crystal	system	functional	remark	Huang–Rhys factor on the q = -2 potential energy surface, starting from the q = -3 structure	ħΩ (charge -2, -2/-3 configuration coordinate) [meV]	ħΩ (charge -3, -2/-3 configuration coordinate) [meV]
monoclinic Ga₂O₃	complex of a Ga monovacancy and a substitutional N impurity at the O site, Ga site: 4-fold O coordination, mean distance 1.84 Å, O site: 3-fold Ga coordination, mean distance 1.87 Å, net moment 0 μB (q = -2) and 1 μB (q = -3)	r²SCAN	one charge is never the lowest (negative U); a lower electronic state was found; the pair isn't bound at some charges; one vibration describes it poorly; such values missed their lab check	26	55	31